First-principles data

PET-OMAD-S (machine-learned potential) gives the tetragonal AuPd₂Y₂ (1 0 0) surface [P4/mbm] (film 14.8 angstroms in thickness) a surface energy of 1.15 J/m².
r2SCAN meta-GGA gives substitutional N on the O site (2-fold site) in orthorhombic CdO₆PtRh₂ [Cmmm] (on 1 of 24 sublattice sites) a substitution energy of 2.96 eV.